Compound  System  Functional  Intrinsic atomic orbital charge on the central Ti [e]  Intrinsic atomic orbital charge on the leaving O [e]
the transition state in the aqueous cleavage of the Ti-O bond of Ti(OH)3-OTi(OH)3 (a cluster model of TiO2) by acid hydrolysis with H3O⁺  3 further explicit waters, etchant at 1 mol/L, hydrolysis; at this point: Ti-O breaks  ωB97M-V/SMD//B3LYP-D4  1.40  -0.65